DFT results

| compound | system | functional | remark | result |
|---|---|---|---|---|
| bare RuAl(110) | surface Al atom (bonded to 6 Ru and 3 Al, and to 2 C and Ru of the adsorbate; 0.1 Å below the adsorbate-free surface's top heavy atom) beside intact adsorbed tricarbonyl(1,3-cyclohexadiene)ruthenium, coverage 1.00 per nm² | r2SCAN ΔSCF on r2SCAN+rVV10 geometries | its lab check passed, but had no case like this; its calibration, in a metal, may not carry over | binding energy of the Al 2p3/2 photoemission line (zero at the Fermi level, calibrated using one measured line) 72.40 eV |
| amorphous Al2O3 with 7.2 OH groups/nm² | surface Al atom (bonded to 4 O, and to O of the adsorbate; 1.7 Å below the adsorbate-free surface's top heavy atom) beside reacted HCOOH (split into CHO2 (on Al) and H (on O)), θ = 0.90 nm⁻² | r2SCAN ΔSCF on r2SCAN+rVV10 geometries | one small patch, and a learned potential made the glass; the surface is metastable, as it has a lower form; its calibration, in a metal, may not carry over; other products may be lower | aluminum 2p3/2 ionisation energy referred to the adsorbate-free surface's vacuum level after calibration against a single measured line 79.78 eV |
| bare NiAl(110) | surface Al atom (bonded to 6 Ni and 4 Al, and to O of the adsorbate; level with the adsorbate-free surface's top heavy atom; one of 2 alike) beside intact adsorbed acetone, coverage 1.08 per nm² | PBEsol ΔSCF on r2SCAN+rVV10 geometries | its lab check passed, but had no case like this; its calibration, in a metal, may not carry over | binding energy of the Al 2p3/2 photoemission line (zero at the Fermi level, calibrated using one measured line) 72.88 eV |
| bare Al(111) slab | surface Al atom (bonded to 3 Al, and to 2 O of the adsorbate; 0.9 Å above the adsorbate-free surface's top heavy atom) beside the adsorbed product of the step MoO2Cl2 → MoOCl2* + O*, θ = 0.91 nm⁻² | PBEsol ΔSCF on r2SCAN+rVV10 geometries | its lab check passed, but had no case like this; the product may have lower forms | binding energy of the Al 2p3/2 photoemission line (zero at the Fermi level, calibrated using one measured line) 73.51 eV; Al 2p3/2 binding energy shift relative to the substrate peak 0.86 eV |